{"formula": "alpha-MgCl2", "case": "+2.4% (0001) biaxial strain, out-of-plane dimension fixed", "xc": "HSE06@PBE", "theoretical band gap [eV]": 6.7, "measured": "unstrained MgCl2 (R-3m): band gap 9.2 eV"}
{"formula": "ordered Ge0.5Si0.5C", "sg": "R3m", "xc": "LDA", "theoretical band gap [eV]": 1.4}